Simulation summary

formula & symmetry & case & functional & remark & result \\
\hline
monoclinic SiGe & Cm & (010) biaxial strain, ε = -0.8% & r²SCAN & - & energy relative to the unstrained structure 1.758 meV per atom; mean in-plane stress (negative in compression) -1.627 GPa \\
monoclinic cadmium zinc tungsten oxide (CdZnW2O8) & P2 & (100) biaxial strain, ε = -0.8% & PET-MAD-S 1.6 (machine-learned potential) & - & energy relative to the unstrained structure 0.944 meV per atom; mean in-plane stress (negative in compression) -1.627 GPa \\
tetragonal lanthanum tantalum oxide (LaTaO4) & I-4m2 & under uniaxial strain of +1% in the [110] direction & optB88-vdW & - & energy relative to the unstrained structure 0.461 meV per atom; longitudinal stress in uniaxial tension (+) or compression (−) 0.886 GPa \\
BN & F-43m & -2.4% biaxial strain in the (001) plane, other dimensions held & GGA-PBE & - & energy relative to the unstrained structure 21.52 meV per atom; mean in-plane stress (negative in compression) -25.09 GPa \\
trigonal tungsten molybdenum nitride (WMoN2) & P3m1 & (0001) biaxial strain, ε = -0.75% & LDA & doubtful & energy relative to the unstrained structure 2.317 meV per atom \\
GeTe & - & two-dimensional (2D) nanosheet, biaxially strained in plane by +1% & r²SCAN & - & energy relative to the unstrained structure 1.240 meV per atom; mean in-plane stress (σxx + σyy)/2 (negative in compression) 0.440 N/m \\
monoclinic hafnium titanium molybdenum nitride (Hf3Ti2MoN6) & Pm & (010) biaxial strain, ε = -2.4% & r²SCAN & doubtful & energy relative to the unstrained structure 22.18 meV per atom \\
W2Se3S & - & sheet, +1% uniaxial strain along a shortest lattice vector & Stillinger-Weber (force field) & - & energy relative to the unstrained structure 1.160 meV per atom; uniaxial stress (tension positive) 1.213 N/m \\
Cs2SnI6 double perovskite & - & under uniaxial strain of +1% in the [001] direction & PBE+D3(BJ) & - & energy relative to the unstrained structure 0.045 meV per atom; longitudinal stress in uniaxial tension (+) or compression (−) 0.055 GPa \\
alpha-Fe & - & (001) biaxial strain, ε = +3% & SevenNet-l3i5 (machine-learned potential) & - & energy relative to the unstrained structure 7.570 meV per atom; mean in-plane stress (negative in compression) 3.830 GPa \\
Ge2P2Te & - & two-dimensional (2D) nanosheet, biaxially strained in plane by -1.2% & MACE-MPA-0 (machine-learned potential) & - & energy relative to the unstrained structure 3.971 meV per atom; mean in-plane stress (σxx + σyy)/2 (negative in compression) -2.348 N/m \\
beta-SrSi2 & I41/amd & +1.5% biaxial strain in the (110) plane & PET-OMat-S (machine-learned potential) & - & energy relative to the unstrained structure 3.805 meV per atom; mean in-plane stress (negative in compression) 1.784 GPa \\
monoclinic yttrium gallium aluminum nitride (YGaAl4N6) & Cm & (001) biaxial strain, ε = +0.5% & PET-OMat-S (machine-learned potential) & - & energy relative to the unstrained structure 0.557 meV per atom; mean in-plane stress (negative in compression) 1.545 GPa \\
NaBiH6 & R-3 & +1.5% biaxial strain in the (0001) plane & MACE-MPA-0 (machine-learned potential) & - & energy relative to the unstrained structure 0.326 meV per atom; mean in-plane stress (negative in compression) 0.242 GPa \\
tetragonal barium calcium titanium oxide (BaCaTi2O6) & P4/mmm & under uniaxial strain of +0.8% in the [110] direction & GGA-PBE & - & energy relative to the unstrained structure 0.584 meV per atom; longitudinal stress in uniaxial tension (+) or compression (−) 2.113 GPa \\
Pb2HfSnO6 & Pmm2 & +2% biaxial strain in the (010) plane & GGA-PBE & - & energy relative to the unstrained structure 7.419 meV per atom; mean in-plane stress (negative in compression) 4.232 GPa \\
tetragonal sodium manganese indium telluride (NaMn2InTe4) & I-42m & under uniaxial strain of +4.5% in the [110] direction & SevenNet-l3i5+D3(BJ) (machine-learned potential) & - & energy relative to the unstrained structure 4.055 meV per atom; longitudinal stress in uniaxial tension (+) or compression (−) 0.870 GPa \\
Hf3ZrNb2N6 & P3m1 & +2.4% biaxial strain in the (0001) plane, other dimensions held & r²SCAN & doubtful & energy relative to the unstrained structure 25.34 meV per atom \\
Bi3SbPO4Cl & Cm & +1.2% biaxial strain in the (001) plane & CHGNet 0.3.0 (machine-learned potential) & - & energy relative to the unstrained structure 1.072 meV per atom; mean in-plane stress (negative in compression) 0.704 GPa \\
monoclinic Mg2GeSiO6 & Cc & under +3% shear between [100] and [010] & GGA-PBEsol & - & energy relative to the unstrained structure 1.795 meV per atom; τ_shear 1.667 GPa \\
BaSrTa2O6 & P4/mmm & +1.6% uniaxial strain along [100] & GGA-PBEsol & - & energy relative to the unstrained structure 2.826 meV per atom; longitudinal stress in uniaxial tension (+) or compression (−) 4.541 GPa \\
monoclinic CdZnSSe & Cm & (010) in-plane biaxial strain of +3%, no out-of-plane cell relaxation & PET-MAD-S 1.6+D3(BJ) (machine-learned potential) & - & energy relative to the unstrained structure 17.88 meV per atom; mean in-plane stress (negative in compression) 3.835 GPa \\
monoclinic hafnium zirconium titanium nitride (HfZr2TiN4) & P2/m & (001) in-plane biaxial strain of +3.6%, no out-of-plane cell relaxation & PET-OMAD-S (machine-learned potential) & - & energy relative to the unstrained structure 46.65 meV per atom; mean in-plane stress (negative in compression) 17.38 GPa \\
ZrSeTe & - & two-dimensional (2D) nanosheet, uniaxial ΔL/L0 = +0.8% along the in-plane direction orthogonal to a shortest lattice vector & PET-OMat-S (machine-learned potential) & - & energy relative to the unstrained structure 0.378 meV per atom; uniaxial stress (tension positive) 0.345 N/m \\